With LAK on r2SCAN geometries, we obtain for an O atom (bonded to 4 Zn; 3.95 Å from the defect) at interstitial H (charge -1; as a hydroxyl; nearest metals Ga at 2.3 Å, Zn at 2.4 Å, Ga at 2.6 Å, Ga at 2.7 Å and Zn at 2.8 Å) in amorphous Ga-Zn-O with Ga:Zn = 1:2 (remark: such values missed their lab check; a learned potential made the glass; it may ionize in a larger cell; metals trap two of the electrons, and in HSE06 such forms are almost never as stable as charge +1) a C_Q (e²qQ/h) of ¹⁷O of -1.65 MHz.
Calculations on Se dopant on the As sublattice at the Ga-core Lomer dislocation (pure edge) in gallium arsenide (space group F-43m, No. 216) (Burgers vector 1/2⟨110⟩, line along ⟨110⟩, glide plane (001), core structure: 5/7 ring, one defect per 16.0 Å of line) with HSE06 on r2SCAN geometries (remark: the same calculation in r2SCAN missed its lab check in Si; includes the potential of a charged line, which depends on the cell; the crystal between the cell's cores is strongly sheared) yield a defect–dislocation interaction energy, attraction counted as positive, Fermi energy 0.28 eV above the valence band edge of 0.86 eV and a defect–dislocation interaction energy, attraction counted as positive, Fermi energy 0.69 eV above the valence band edge of 0.86 eV.
Calculations on YCoGe2 (space group Cmcm, No. 63) with hybrid DFT (HSE06) (remark: not checked against measurements; this method has a lower state, which isn't used) yield an areal ballistic conductance for transport normal to the (111) plane of 0.639 ×10¹⁵ S/m² and an orientation-averaged ballistic conductance per unit area of 0.547 ×10¹⁵ S/m².
With hybrid DFT (HSE06), we obtain for Ni on Al's site in rhombohedral LaAlO3 (space group R-3c) (net spin 0 μB at charge +1 and 1 μB at charge 0) (remark: such values missed their lab check) a structural relaxation energy of the q = +1 state from the atomic positions of the q = 0 state of 1.10 eV, a Huang–Rhys factor on the q = +1 potential energy surface, starting from the q = 0 structure of 25, an accepting-mode phonon energy ħΩ for charge state +1, along the +1/0 configuration coordinate of 37 meV, a structural relaxation energy of the q = 0 state from the atomic positions of the q = +1 state of 1.20 eV, a Huang–Rhys factor on the q = 0 potential energy surface, starting from the q = +1 structure of 28 and an accepting-mode phonon energy ħΩ for charge state 0, along the +1/0 configuration coordinate of 37 meV.
With rev-vdW-DF2, we obtain for Bi_4 on hydroxylated α-Al2O3(0001) (15.3 bridging OH nm⁻²) (lowest form found, unreacted with the surface) (remark: the same calculation in r2SCAN+rVV10 missed its lab check) an energy released per atom when isolated adatoms aggregate into the cluster (positive if exothermic) of 1.89 eV, an energy cost of splitting off one atom as an isolated adatom of 3.02 eV, an E_b = (E_slab + n E_atom − E_cluster/slab)/n of 2.41 eV and a dissociation energy into adsorbed 2-atom and 2-atom clusters of 2.61 eV.
With r2SCAN molecular dynamics, we obtain for one impact of a neutral 5 eV Cl atom on bare (0001) surface of β-Si3N4 in a reconstructed form (incident along the normal, aimed at a point 0.1 Å from the highest Si atom, on a line that passes 0.10 Å from Si 0.6 Å below the top and 1.66 Å from N at the top, slab at 0 K, depths below the host's highest atom, negative above it) (remark: one trajectory, not a mean) a potential energy gained by the system at time 1.3 fs of -0.26 eV, a potential energy gained by the system at time 13 fs of -0.48 eV, a potential energy gained by the system at time 24.4 fs of -0.88 eV, a potential energy gained by the system at time 36 fs of 0.90 eV, a potential energy gained by the system at time 40.4 fs of 2.85 eV and a potential energy gained by the system at time 76.9 fs of 2.19 eV.
With ωB97M-V//ωB97X-D3(BJ), we obtain for the gas-phase dissociative ionization e⁻ + Pt(OH)(Me-amd) → Pt(Me-amd) + OH⁺ + 2 e⁻ (Me-amd: N,N'-dimethylacetamidinato) (remark: not checked against measurements) a reaction threshold energy from thermochemistry at 0 K of 17.08 eV.
Calculations on the protolytic elimination of HF from WOF4 + H2O2 to form WO(OOH)F3 in the gas phase with transition-state theory with Eckart tunneling on PW6B95-D3(BJ)//ωB97X-D3(BJ) (remark: the same calculation in ωB97M-V missed its lab check on rates) yield a decadic logarithm of the reaction rate constant in cm³ per molecule per second at 100 °C in the high-pressure limit of -19.0, a decadic logarithm of the reaction rate constant in cm³ per molecule per second at 200 °C in the high-pressure limit of -17.9, a decadic logarithm of the reaction rate constant in cm³ per molecule per second at 300 °C in the high-pressure limit of -17.2 and a decadic logarithm of the reaction rate constant in cm³ per molecule per second at 400 °C in the high-pressure limit of -16.6.